Q: What does a mean-field microkinetic model on r2SCAN+rVV10//rev-vdW-DF2 (worse than guessing on published processes) give for thermal Ru ALD (precursor: Ru(cymene)(chd), reactant: H2O, substrate: Ru(10-15)) (doses: 10 Pa for 2 s then 100 Pa for 10 s, with 5 s purges, chd: 1,3-cyclohexadiene, cymene: p-cymene) (remark: this model missed its lab check; every site acts as a step edge in the model; the precursor already loosens a ligand as it lands; the model has no sink for the precursor's carbon, so any that stays limits growth; near this end, deposition starts late, within 200 more cycles)?
A: The minimum temperature of the ALD window, scanned from 50 to 400 °C is 250 °C.

Q: What does a mean-field microkinetic model on optB88-vdW//rev-vdW-DF2 (worse than guessing on published processes) give for thermal ALD of Rh on Rh(211) using Rh(CH2CHCH2)3 and HCOOH (doses: 10 Pa for 2 s then 100 Pa for 10 s, with 5 s purges) (remark: this model missed its lab check; every site acts as a step edge in the model; the precursor already loosens a ligand as it lands; the model has no sink for the precursor's carbon, so any that stays limits growth)?
A: The minimum temperature of the ALD window, scanned from 50 to 400 °C is 325 °C.